DFT-PBEsol run on MgZr₈ (130) surface (Cmcm, no. 63) finished: surface energy σ = 1.7 J/m²
DFT (r2SCAN) run on CaRh3Si2 (Imma), (011) surface finished: surface energy σ = 1.8 J/m²
DFT (r2SCAN) run on L12 Mn3Sb (Pm-3m), (111) surface finished: surface energy σ = 0.9 J/m²
r²SCAN+rVV10 run on AgCdGaTe₃ (031) surface (C222₁, no. 20) finished: surface energy σ = 0.4 J/m²
DFT (r2SCAN) run on MgCd₃Te₄ (100) surface (P4̄3m, no. 215) finished: surface energy σ = 0.4 J/m²
DFT (r2SCAN) run on V₉Fe₃Ga₄ (100) surface (Pm, no. 6) finished: surface energy σ = 2.2 J/m²
DFT (r2SCAN) run on Y2Ni2Al (Immm), (112) surface, no spin finished: surface energy σ = 1.3 J/m²
r²SCAN+rVV10 run on In₂SnBr₆ (101̄4) surface (R3, no. 146) finished: surface energy σ = 0.2 J/m²
DFT (r2SCAN) run on TaNiP₂ (102) surface (Pnma, no. 62), NSP calculation finished: surface energy σ = 1.7 J/m²
DFT-PBEsol run on YGe₂ (061) surface (Cmmm, no. 65) finished: surface energy σ = 0.9 J/m²
DFT (r2SCAN) run on Zr₄BN₂ (023) surface (Cmcm, no. 63) finished: surface energy σ = 2.0 J/m²
r²SCAN+rVV10 run on MgSiSb2 (I-42d), (102) surface (remark: perhaps lowered by a distortion) finished: surface energy σ = 0.7 J/m²
r²SCAN+rVV10 run on Ca5ZnO6 (C2), (010) surface finished: surface energy σ = 0.9 J/m²
DFT (r2SCAN) run on CuAg₅ (102) surface (P4/mmm, no. 123) finished: surface energy σ = 1.0 J/m²
DFT (r2SCAN) run on LiCuAl2Te4 (I-4), (110) surface finished: surface energy σ = 0.4 J/m²
DFT (r2SCAN) run on La₈Ir₂₄Ga₁₅As (111) surface (Cmm2, no. 35) finished: surface energy σ = 1.7 J/m²
r²SCAN+rVV10 run on SbSeI (100) surface (Pnma, no. 62) finished: surface energy σ = 0.2 J/m²
r²SCAN+rVV10 run on α-quartz BeF₂ (011̄1) surface (P3₁21, no. 152) finished: surface energy σ = 0.9 J/m²